## Cu1 O4 S1, Cl at the O position (1-fold site) in a sheet, substitution level 1/16
r²SCAN+D3(BJ)-ATM results
remark: not the ground state; doubtful
work function Φ: 6.23 eV

## S1 Te1 Y2 (No. 160), (11-20) facet, 5.9-Å-thick slab
HSE06 hybrid DFT results
work function Φ: 3.04 eV

## Al1 Fe5 V4 (No. 123), (110) facet, 6.0-Å-thick slab
r²SCAN+rVV10 results
remark: doubtful
work function Φ: 4.75 eV

## Co1 In1 Ni2 Sb1 (No. 187), (11-20) facet, 6.2-Å-thick slab
HSE06 hybrid DFT results
work function Φ: 4.41 eV

## Ir7 Rh2 (No. 162), (0001) facet, 13.2-Å-thick slab
r2SCAN meta-GGA results
work function Φ: 5.53 eV

## Ba1 Ca4 Sr2 (No. 156), (11-20) facet, 4.0-Å-thick slab
GGA-PBEsol results
work function Φ: 2.63 eV

## Mn3 Pt1 Rh2 (No. 164), (10-10) facet, 11.1-Å-thick slab
vdW-DF2 results
work function Φ: 4.22 eV

## Ca2 Si2 Sr1 Zn2 (No. 166), (11-20) facet, 8.3-Å-thick slab
HSE12s results
work function Φ: 3.09 eV

## Zr6AlAs2, (10-10) film, about 13 Å thick (on the ordered crystal's own axes), with Hf for the outermost Zr
optB88-vdW results
work function Φ: 3.83 eV

## Ti5Zn2Al (I4/mmm), (100) surface, 5.9 Å film
HSE06 hybrid DFT results
work function Φ: 3.81 eV

## ScO (R-3m), (11-20) surface, 9.8 Å film
r2SCAN meta-GGA results
work function Φ: 2.71 eV

## As2 Sb1 Sn4 (No. 121), (101) facet, 5.2-Å-thick slab
DFT-LDA results
work function Φ: 4.55 eV

## Ag3Zn4Al4 (P-1), (100) surface, 9.4 Å film
HSE06 hybrid DFT results
work function Φ: 4.29 eV

## Co4 Ge4 Sn2 Y1 (No. 121), (001) facet, 8.3-Å-thick slab
GGA-PBEsol results
work function Φ: 4.84 eV

## Ba1 Ge1 Pd1 (No. 198), (001) facet, 13.5-Å-thick slab
HSE06 hybrid DFT results
work function Φ: 2.96 eV

## Sb1 Se1 Zr1 (No. 71), (100) facet, 5.6-Å-thick slab
GGA-PBEsol results
work function Φ: 3.57 eV